With optB88-vdW//r²SCAN+rVV10, we obtain for the reaction AlEt3 → AlEt2* + Et* (AlEt3 = triethylaluminium) at a full inhibitor layer of aniline (bound by aniline → C6H6N* + ½ H2; 5.4 per nm²), less one molecule per cell, on clean Cu(111) surface (1.48 nm² cell) (remark: not checked against measurements; from a constrained structure, not a true saddle) a TS energy relative to separated reactants of 2.69 eV, an activation barrier from the adsorbed state of 3.58 eV and a ΔE_TS, inhibited minus uninhibited surface, each at its best site of 3.61 eV. Calculations on the reaction N-H* + Ru(EtCp)2 → N-Ru(EtCp)* + EtCpH (Ru(EtCp)2 = bis(ethylcyclopentadienyl)ruthenium) at a full inhibitor layer of octylphosphonic acid (bound by OctPO3H2 + NH2* → PC8H18O3* + NH3; 4.3 per nm²), less one molecule per cell, on NH2/NH-terminated amorphous Si3N4 (4.3 NH2/nm², 4.3 NH/nm²) (1.16 nm² cell) with rev-vdW-DF2//r²SCAN+rVV10 (remark: not checked against measurements; from a constrained structure, not a true saddle; its edge-sharing tetrahedra may be unusually reactive; one patch of a glass that a learned potential made; the reference layer relaxed to a lower form; the slab has a lower form) yield a TS energy relative to separated reactants of 6.49 eV, an activation barrier from the adsorbed state of 7.04 eV and a ΔE_TS, inhibited minus uninhibited surface, each at its best site of 4.87 eV. Calculations on the reaction Cu(dmap)2 → C10H23CuN2O2* + H* (by C-H scission; Cu(dmap)2 = bis(1-dimethylamino-2-propoxo)copper) on clean Ru(0001) surface (1.57 nm² cell) with r²SCAN+rVV10 (remark: this method missed its lab check on barriers; other bonds change too) yield a TS energy relative to separated reactants of -3.79 eV. With optB88-vdW//r²SCAN+rVV10, we obtain for the reaction MoOCl4 → MoOCl3* + Cl* on amorphous HfO2 with 6.7 OH per 100 Å² of surface (1.19 nm² cell) (remark: r2SCAN+rVV10 missed its lab check on barriers; a lower path may exist; a proton moves first, over the path's highest saddle; one patch of a glass that a learned potential made; other bonds change too) a transition-state energy (relative to the separated reactants, after a proton's move) of -1.58 eV. Calculations on the reaction Ru(EtCp)2 → Ru(EtCp)* + EtCp* (Ru(EtCp)2 = bis(ethylcyclopentadienyl)ruthenium) at a full inhibitor layer of butylphosphonic acid (bound by BuPO3H2 → PC4H10O3* + ½ H2; 5.4 per nm²), less one molecule per cell, on clean Co(0001) surface (1.47 nm² cell) with r²SCAN+rVV10 (remark: not checked against measurements; a surface atom is drawn up, over an unknown barrier; from a constrained structure, not a true saddle) yield a TS energy relative to separated reactants of 5.02 eV, an activation barrier from the adsorbed state of 5.62 eV and a ΔE_TS, inhibited minus uninhibited surface, each at its best site of 5.63 eV. Calculations on the reaction O-H* + InCp → O-In* + CpH (InCp = (cyclopentadienyl)indium) at a full inhibitor layer of aniline (bound by aniline + OH* → C6H6N* + H2O; 4.5 per nm²), less one molecule per cell, on amorphous Al2O3 with 7.2 OH per 100 Å² of surface (1.11 nm² cell) with optB88-vdW//r²SCAN+rVV10 (remark: not checked against measurements; one patch of a glass that a learned potential made; the slab has a lower form) yield a TS energy relative to separated reactants of 0.34 eV, an activation barrier from the adsorbed state of 0.89 eV, a ΔE_TS, inhibited minus uninhibited surface, each at its best site of 0.63 eV, a reaction energy to the adsorbed products, relative to the separated reactants of -1.01 eV and an energy of the separated products relative to the separated reactants of -0.54 eV. With rev-vdW-DF2//r²SCAN+rVV10, we obtain for the reaction [C4H9S]* + MoO2Br2 → Br* + [C4H9S]MoO2Br* at a full inhibitor layer of butanethiol (bound by BuSH → C4H9S* + ½ H2; 6.1 per nm²), less one molecule per cell, on clean W(110) surface (1.48 nm² cell) (remark: not checked against measurements; the reference layer relaxed to a lower form; the top may be a constrained point on the way into the layer) a TS energy relative to separated reactants of -0.17 eV. With optB88-vdW//r²SCAN+rVV10, we obtain for the reaction C4H10O3P* + H2 → BuPO3H2 + H* at a full inhibitor layer of butylphosphonic acid (bound by BuPO3H2 → PC4H10O3* + ½ H2; 5.9 per nm²) on clean Mo(110) surface (1.54 nm² cell) (remark: r2SCAN+rVV10 missed its lab check on layers' densities and losses; a higher saddle may lie on the way; a lower path may exist; other bonds change too) a TS energy relative to separated reactants of 1.25 eV and a largest step barrier relative to a minimum on the path of 1.42 eV. With rev-vdW-DF2//r²SCAN+rVV10, we obtain for the reaction MoCl5 → MoCl4* + Cl* at a full inhibitor layer of 2,2,6,6-tetramethyl-3,5-heptanedione (enol) (bound by Hthd → C11H19O2* + ½ H2; 1.7 per nm²), less one molecule per cell, on clean (100) surface of TiN (1.78 nm² cell) (remark: not checked against measurements; its electronic state is in doubt) a TS energy relative to separated reactants of -4.97 eV, an activation barrier from the adsorbed state of 0.84 eV, a ΔE_TS, inhibited minus uninhibited surface, each at its best site of -0.14 eV and a reaction energy to the adsorbed products, relative to the separated reactants of -5.78 eV. Calculations on the reaction O-H* + MoO2Cl2 → O-MoO2Cl* + HCl at a full inhibitor layer of (dimethylamino)dimethyl(octyl)silane (bound by SiMe2(nOct)(NMe2) + H* → SiC10H23* + C2H7N; 2.8 per nm²), less one molecule per cell, on amorphous SiO2 with 4.1 OH per 100 Å² of surface (1.45 nm² cell) with optB88-vdW//r²SCAN+rVV10 (remark: not checked against measurements; one patch of a glass that a learned potential made; the reference layer relaxed to a lower form; the slab has a lower form) yield a TS energy relative to separated reactants of 0.24 eV, an activation barrier from the adsorbed state of 0.97 eV, a reaction energy to the adsorbed products, relative to the separated reactants of 0.12 eV and an energy of the separated products relative to the separated reactants of 0.13 eV. With rev-vdW-DF2//r²SCAN+rVV10, we obtain for the reaction Ru(acac)2(CO)2 → RuC12H14O6* (in which the surface's O-H bond parts; Ru(acac)2(CO)2 = bis(acetylacetonato)dicarbonylruthenium) on wurtzite CoO(0001) with 5.7 bridging OH per nm² (a model of native cobalt oxide) (1.40 nm² cell) (remark: r2SCAN+rVV10 missed its lab check on barriers; this method nearly closes the oxide's gap) a TS energy relative to separated reactants of 0.09 eV. Calculations on the reaction [C4H9S]* + MoO2Cl2 → Cl* + [C4H9S]MoO2Cl at a full inhibitor layer of butanethiol (bound by BuSH + NH2* → C4H9S* + NH3; 3.4 per nm²) on silicon (100)-(2×1) surface in which every dimer carries one NH2 group and one hydrogen atom (NH2 always on the same side of the row) (1.18 nm² cell) with optB88-vdW//r²SCAN+rVV10 (remark: not checked against measurements; an unconfirmed saddle) yield a TS energy relative to separated reactants of 0.65 eV and an activation barrier from the adsorbed state of 1.16 eV.